First-principles data

C4Nb2TaW (space group Cm) was studied in SOGGA11, where its calculated energy band gap equals 0.00 eV.
Within vdW-DF-cx, AgCu2SbTe4 (space group I-42m) (+1.5% biaxial strain in the (110) plane) is found to have a density of states N(E) averaged over approximately EF ± 0.2 eV of 0.273 states/eV per atom.